Calculated properties

Ni3MgO4 (Pm-3n) by PBEsol => density of states within about 0.4 eV of the Fermi level 0.347 states/eV per atom